Simulation summary

Calculations on a Zn atom (bonded to 4 O; 3.45 Å from the defect) at an O vacancy holding one H (charge -1; as H on metal; the missing O was bonded to 2 In, 1 Ga and 1 Zn; nearest metals In at 1.3 Å, In at 2.1 Å, Ga at 2.3 Å, Zn at 2.7 Å and Ga at 3.4 Å) in a-InGaZnO₄ cooled at a rate of 3 × 10¹² K/s with r²SCAN (remark: not checked against measurements; a learned potential made the glass; metals trap two of the electrons, and in HSE06 such forms are almost never as stable as charge +1; without the cell's charged background, about 0.2 eV higher per unit of positive charge; with the core hole its sign may differ) yield an initial-state contribution to the Zn 1s binding energy shift from the average over Zn atoms in the defect-free film of 0.14 eV and an initial-state chemical shift of the Zn 1s XPS binding energy from the same atom's defect-free value of -0.01 eV.

Calculations on gaseous SnMe2F (name: fluorodimethyltin) with ωB97M-V//ωB97X-D3(BJ) (remark: not checked against measurements) yield an ionization energy without geometry relaxation of 8.06 eV, a first adiabatic ionization energy of 7.07 eV, an EA_v of 1.48 eV, an EA_ad of 2.12 eV and a vertical detachment energy (VDE) of the anion of 2.49 eV.

Calculations on the band of the antisymmetric Ti-N stretch of NH bonded to three Ti (mixed with the skeletal bend at NH bonded to three Ti; 6 modes per cell) on TiN(111), with a full layer of NH in the places of the next N (0.9 nm² cell) with r²SCAN+rVV10 (remark: not checked against measurements; an idealized termination; less sure, as it couples to atoms that were held) yield an IR intensity per cell from the dynamic dipole normal to the surface of 0.0 km/mol.

Calculations on a ruthenium dopant on a silicon site (RuSi) in CoSi₂ (cobalt disilicide) [Fm3̄m] with optB86b-vdW on r²SCAN geometries (remark: not checked against measurements) yield a dissolution energy of Ru with elemental bulk Ru and Si as reference states of 0.80 eV.

Calculations on surface-bound SiBr₄ on (101̄1)-oriented hexagonal MoSi₂ with silicon termination with rev-vdW-DF2 (remark: this method missed its lab check on binding energies) yield a Gibbs adsorption energy within the harmonic approximation at 200 °C and 10 Pa of 0.74 eV, a Gibbs adsorption energy within the harmonic approximation at 300 °C and 10 Pa of 1.00 eV and a Gibbs adsorption energy within the harmonic approximation at 400 °C and 10 Pa of 1.24 eV.

With GGA-PBEsol, we obtain for a Ru(0001)/a-HfO₂/Ru(0001) stack (interface 2) (remark: one small model of the interface; the same calculation in HSE06 failed its lab check on electron barriers) an E_F − E_VBM of the oxide of 2.00 eV.

With PBE0-D3(BJ), we obtain for the gas-phase reaction MoCpMe(CO)3 + H2 → MoCpH(CO)3 + CH4 (remark: not checked against measurements; oxidative addition wasn't searched) a ΔH‡ (298 K), one step, relative to separated reactants of 184.4 kJ mol⁻¹ and an Eyring activation entropy of one step at 298 K and 1 bar, with separated reactants as reference of -100 J/(mol K).

Calculations on the aqueous oxidation of the Si-H bond of Si(GeH3)(SiH3)(OH)-H (a cluster model of SiGe) by peracetic acid (3 further explicit waters, etchant at 1 mol/L, multistep oxidation) with r²SCAN-D4/SMD//B3LYP-D4 (remark: this method missed its lab check; in ωB97M-V/SMD it lies below a neighboring minimum, so is no barrier from that side) yield a G(TS1) − ΣG(isolated reactants) at 25 °C (Si–O bond formation and 2 H transfers) of 57.2 kJ mol⁻¹ and a Gibbs free energy of TS2 (2 H transfers) relative to the separated reactants at 25 °C of 57.9 kJ mol⁻¹.

Calculations on an N atom (in C2H6N; bonded to 2 C, and to Si of the surface) of reacted Sn(NMe2)4 (split into C7H21N3Sn (with CH3 from the slab, with no bond to the surface) and C2H6N (on Si)) on α-cristobalite SiO2(101) with 4.9 Si-CH3 per nm² (coverage 0.61 per nm²) with PBEsol ΔSCF on r²SCAN+rVV10 geometries (remark: not checked against measurements; other products may be lower) yield a ΔBE(N 1s) relative to N bound to 2 C and Sn in TDMASn vapor of -0.33 eV.

With r²SCAN+rVV10, we obtain for the reaction SiMe2(C2H4CF3)(NMe2) → C7H15F3NSi* + H* (by C-H scission; SiMe2(C2H4CF3)(NMe2) = (dimethylamino)dimethyl(3,3,3-trifluoropropyl)silane) on Mo (110), bare (1.12 nm² cell) a partial charge of the reacting Mo atom at the transition state from Bader analysis of 0.23 e, a partial charge of the reacting C atom at the transition state from Bader analysis of -1.03 e and a partial charge of the reacting H atom at the transition state from Bader analysis of -0.17 e.

Calculations on a lone sodium (Na) atom on free-standing pristine monolayer 1H-MoS₂, lattice stretched 4% in both in-plane directions (at the transition state for passing through) with r²SCAN+rVV10 yield an E_def of the sheet of 5.18 eV.

With LAK on r²SCAN geometries, we obtain for an In atom (bonded to 6 O; 2.88 Å from the defect) at interstitial H (charge -1; as a hydroxyl; nearest metals In at 2.7 Å, In at 2.8 Å, In at 2.8 Å, In at 2.8 Å and In at 2.9 Å) in amorphous oxide of In and Zn in the atomic ratio 5:1 (remark: such values missed their lab check, which had only other elements; a learned potential made the glass; metals trap two of the electrons, and in HSE06 such forms are almost never as stable as charge +1; includes a lasting rearrangement of the glass) a ¹¹⁵In C_Q of 288 MHz.

With GGA-PBEsol, we obtain for scandium-doped wurtzite AlN (41.7% of cation sites) ((0001) film at 0% biaxial strain, one quasi-random Al28Sc20N48 cell) (remark: the same calculation in r2SCAN+rVV10 missed its lab check; functionals disagree widely) a k_t² of 34.2 %.

With rev-vdW-DF2, we obtain for CH₃C(O)CHCHCHCH adsorbed on the Rh (111) facet a sum of net atomic Bader charges over the adsorbate of -0.60 e, a Δφ on adsorption at 1.01 nm² per adsorbate of -0.97 eV and a highest-frequency harmonic mode of the adsorbate of 3031 cm⁻¹.

Calculations on the reaction Si-Si + NH3 → Si-NH2 + H-Si of one molecule with one Si-Si bond in Si₄₄O₆₆ model of amorphous SiOₓ with x = 1.5 (at one 2.36 Å bond picked for a low product, with the attacked Si bonded to 2 O and 2 Si, and the leaving Si to 2 O and 2 Si at angles of 97°, 115° and 117° to the bond, in the product) with r²SCAN+rVV10 (remark: the glass is a bond-switching model) yield a net charge on the attacked Si by Bader partitioning of 2.40 e, a Bader charge on the leaving Si atom of 2.04 e, a Bader charge of the molecule-derived N of -1.64 e and a Bader charge of the transferred hydrogen of -0.68 e.

Calculations on the reaction O-H* + Hf(NEtMe)4 → O-Hf(NEtMe)3* + HNEtMe (first ligand exchange) on OH/H-terminated Ge(100)-(2×1), one of each per dimer, with all OH groups on the same side of the dimer row (1.28 nm² cell) with rev-vdW-DF2//r²SCAN+rVV10 (remark: not checked against measurements; crowded by its periodic images) yield a pre-reaction adsorption energy, negative when bound of -1.20 eV.

With r²SCAN+rVV10, we obtain for antipolar orthorhombic (Pbca) HfO2 with Si on 12.5% of the cation sites, with the dopants filling adjacent cation planes in turn, normal to the polar phase's a axis (stress-free, Hf28Si4O64 cell) an average Bader charge per Si atom of 3.29 e, an average Bader charge per Hf atom of 2.73 e and an average Bader charge per O atom of -1.40 e.

With r²SCAN, we obtain for C on Si's site next to O on N's site in β-Si3N4 [P63/m] (charge -1, C1 symmetry, local vibrational mode: the highest of 2, mainly a stretch of N-C, in a phonon gap) (remark: its lab check passed, but had no case like this) a ¹²C→¹³C isotope shift of the harmonic frequency for the defect's C atom of -3.9 cm⁻¹ and a Δω_harm (¹⁴N → ¹⁵N at an N site 1.54 Å from the defect C) of -10.1 cm⁻¹.

Calculations on gaseous ZnCl2 (name: zinc dichloride) with B2GP-PLYP-D3(BJ)//ωB97X-D3(BJ) (remark: not checked against measurements) yield a first adiabatic ionization energy of 11.69 eV, an EA_v of 0.24 eV, an EA_ad of 1.09 eV and a vertical detachment energy (VDE) of the anion of 2.34 eV.

Calculations on diffusion of interstitial oxygen in IrSi (iridium monosilicide) [Pnma] (at the highest saddle for diffusion in three dimensions, O next to 1 Si and 1 Ir, host Si displaced off the lattice sites) with r²SCAN yield a net Bader charge of oxygen of -1.35 e and an oxygen atomic volume V from Bader partitioning of 10.2 Å3.

Calculations on gaseous In(OH2)⁻ (triplet, in loosely held pieces, anion of: aquaindium) with B2GP-PLYP-D3(BJ)//ωB97X-D3(BJ) (remark: the singlet is spin-contaminated, so the true gap is probably about twice this) yield a singlet–triplet electronic energy gap (E_S − E_T) of 0.16 eV.

Calculations on Si (Fd-3m) with Ga on 0.781% of the Si sites (3.9×10²⁰ cm⁻³) (periodic array of neutral dopants, at the undoped r2SCAN lattice, no spin-orbit coupling) with LAK on r²SCAN geometries (remark: not checked against measurements) yield a shift of the valence band maximum on doping, referenced to the host atomic cores of 0.093 eV, a VBM spectral weight of 91 %, a Ga share of the VB edge of 4.6 %, a shift of the conduction band minimum on doping, referenced to the host atomic cores of 0.030 eV, an unfolded spectral weight of the conduction band minimum of 99 % and a CBM weight on Ga of 0.5 %.

Calculations on the reactant complex of the gas-phase reaction Al(CH3CH(CH3)O)(CH3)2 + Si(OH)(CH3)(OSiH3)2 → Al(OSi(CH3)(OSiH3)2)(CH3CH(CH3)O)(CH3) + CH4 (singlet; second reactant: a molecular model of a silanol beside a methyl; surface modeled: a low-k organosilicate) with ωB97X-D3(BJ) yield a hydrogen–carbon distance for the bond that the reaction forms of 2.84 angstrom and a bond order (Mayer) of the H–C bond formed on going from reactants to products of 0.00.

With r²SCAN, we obtain for Ag at the Σ17 (410)[001] symmetric tilt grain boundary in fcc Cu (substituting for Cu 1.9 Å from the boundary plane, one solute atom per 0.79 nm²) (remark: this method missed its lab check) an impurity segregation energy with respect to the substitutional position in bulk Cu (negative = attractive) of -0.12 eV.